An In dopant on a Si site (next to 4 Si and 4 Zr) in zirconium silicide (ZrSi2) (C2/c) (1 out of 20) was studied in DFT-HSE06, where its electronic density of states near the Fermi level (within about 0.4 eV) equals 0.171 states/eV per atom.
Within DFT-PBEsol, a (001)-oriented surface of V11Fe intermetallic (Immm) (18.6-Å-thick slab) is found to have an electronic density of states near the Fermi level (within about 0.2 eV) of 1.321 states/eV per atom.
Within DFT-r2SCAN, Ca2Ag5Zn2 intermetallic (P4/mmm) is found to have a lattice parameter a of 4.312 Å and a cell parameter along the c axis of 9.751 Å.
A Pd dopant on an Ir site in ZrIr2Zn intermetallic (Fm-3m) (1 out of 16) was studied in r2SCAN+SOC, where its substitution energy E_sub equals 0.16 eV.
Within optB88-vdW, a (0001)-oriented surface of lanthanum palladium phosphide (La2Pd6P) (R-3m) (22.6-Å-thick slab) is found to have a workfunction of 4.39 eV.
A (010)-oriented surface of strontium nickel germanide (Sr2NiGe2) (C2/m) (6.4-Å-thick slab) was studied in DFT-r2SCAN, where its surface energy γ equals 0.94 J/m².
Within PET-OMat-S (machine-learned potential), RhGa4 intermetallic (P-421c) is found to have a formation energy per atom of -0.28 eV per atom.
Within DFT (LDA), a neutral vacant Si site (site 2 of 7) in TiSi7C8 (Cm) (32-atom supercell, elemental reference states) (remark: doubtful: it includes the strain energy of another functional's geometry) is found to have a formation energy E_f of 5.69 eV.
Within optB88-vdW, a (0001) film of Ti4In3 (about 12 Å thick ({0001} on the underlying hexagonal axes)) is found to have an electronic density of states near the Fermi level (within about 0.2 eV) of 1.300 states/eV per atom.
iron titanium oxide (Fe2Ti3O8) (C2/m) was studied in DFT-r2SCAN, where its mean Fe–neighbor distance (5 nearest neighbors) equals 2.062 Å.
A neutral vacant Cs site in cesium copper sulfide (CsCu4S3) (P4/mmm) (32-atom supercell, elemental reference states) was studied in DFT (LDA) (remark: doubtful: it includes the strain energy of another functional's geometry), where its formation energy E_f equals 2.51 eV.
Within DFT-PBEsol, a (001)-oriented surface of manganese germanide (Mn2Ge) (I4/mmm) (6.1-Å-thick slab) is found to have a magnetization M of 1.10 Bohr magnetons per atom.
Within DFT-HSE06, a Ge dopant on a Si site in barium platinum silicide (Ba2PtSi) (Amm2) (1 out of 8) is found to have a substitution energy E_sub of -0.18 eV.
Within DFT (LDA), a 2D sheet of Sn3Zr2S3Se7 (Cm) (1L nanosheet) (remark: doubtful) is found to have a workfunction of 6.18 eV.
A neutral Pb-on-Br antisite defect in Pb2GeBr6 (P-31m) (27-atom supercell, elemental reference states) was studied in DFT-HSE06 (remark: doubtful: it includes the strain energy of another functional's geometry), where its formation energy E_f equals 3.57 eV.
Within HSE12s, a (100)-oriented surface of Zr2Zn3 intermetallic (Fdd2) (9.3-Å-thick slab) (remark: doubtful: it includes the strain energy of another functional's geometry) is found to have a surface energy γ of 1.80 J/m².